Computed values

Within PBEsol, FeCd<sub>13</sub> [C2/m] is found to have a density of states within about 0.4 eV of the Fermi energy of 0.383 states/eV per atom, a degree of spin polarisation around E<sub>F</sub> of -22.65 % and a maximum site-projected spin moment of 2.091 μB.
Within r2SCAN, TiMo2SnSe8 [C2/m] (on the lattice of TiMo2SnS8) is found to have a density of states within about 0.4 eV of the Fermi energy of 0.463 states/eV per atom.
Ti<sub>2</sub>W<sub>2</sub>AlC<sub>3</sub> [P3m1] (+1% biaxial strain parallel to (0001)) was studied in r2SCAN, where its density of states within about 0.4 eV of the Fermi energy equals 0.282 states/eV per atom, its ΔE vs. the undeformed cell equals 3.602 meV atom⁻¹ and its mean in-plane normal stress in the tension-positive convention equals 4.829 GPa.
Within PW91, RhCo [P-3m1] is found to have a density of states within about 0.4 eV of the Fermi energy of 1.288 states/eV per atom and a maximum site-projected spin moment of 1.730 μB.
Within PBE, CoNi<sub>3</sub>Ge<sub>8</sub> [P4/mmm] is found to have a density of states within about 0.4 eV of the Fermi energy of 0.361 states/eV per atom.
ordered TiPtGe<sub>0.5</sub>Si<sub>0.5</sub> [Pmn2<sub>1</sub>] (+1% uniaxial deformation along [010]) was studied in LDA (remark: doubtful: the average over energy may be far from the value at the Fermi level itself, and can even change the other way), where its density of states within about 0.4 eV of the Fermi energy equals 0.462 states/eV per atom.
Within SCAN, Sn<sub>3</sub>MoSe<sub>4</sub>Te<sub>4</sub> [P3m1] is found to have a density of states within about 0.4 eV of the Fermi energy of 0.452 states/eV per atom.
orthorhombic perovskite lanthanum manganite was studied in r2SCAN, where its density of states within about 0.4 eV of the Fermi energy equals 0.114 states/eV per atom, its degree of spin polarisation around E<sub>F</sub> equals 99.92 % and its maximum site-projected spin moment equals 3.763 μB. Experimentally, it has an ordered moment of 3.9 μB (perovskite, for Mn).